{"formula": "AuK3O2Rb2Te", "sg": "P-4m2, No. 115", "xc": "HSE", "Debye temperature from elastic constants [K]": 175.3}
{"formula": "Pt2Al", "sg": "Pnma", "xc": "r²SCAN", "Debye temperature from elastic constants [K]": 282.2}
{"formula": "AsOPTh2", "sg": "P2/m, No. 10", "xc": "SevenNet-l3i5 (machine-learned potential)", "Debye temperature from elastic constants [K]": 218.2}
{"formula": "N2Si3Ti6", "sg": "C2/m, No. 12", "xc": "PET-MAD-S 1.6 (machine-learned potential)", "Debye temperature from elastic constants [K]": 549.7}
{"formula": "BaCoCuF6", "sg": "C2, No. 5", "xc": "GGA-PBEsol", "Debye temperature from elastic constants [K]": 259.4}
{"formula": "nickel monoboride (NiB)", "sg": "Pnma, No. 62", "xc": "GGA-PBEsol", "Debye temperature from elastic constants [K]": 679.4}
{"formula": "TaNb2Si2", "sg": "P4/mbm", "xc": "PET-OMAD-S (machine-learned potential)", "Debye temperature from elastic constants [K]": 442.4}
{"formula": "Zr3RhN", "sg": "Cmcm", "xc": "GGA-PBEsol", "Debye temperature from elastic constants [K]": 409.1}
{"formula": "BaScAuSe3", "sg": "P21/m", "xc": "GGA-PBEsol", "Debye temperature from elastic constants [K]": 212.4}
{"formula": "BeGeN2", "sg": "I-42d", "xc": "GGA-PBEsol", "Debye temperature from elastic constants [K]": 850.9}
{"formula": "AlCo2Si", "sg": "Fm-3m, No. 225", "xc": "r²SCAN", "Debye temperature from elastic constants [K]": 645.0}
{"formula": "BaLi2Sb2Sr", "sg": "P-3m1, No. 164", "xc": "GGA-PBEsol", "Debye temperature from elastic constants [K]": 255.7}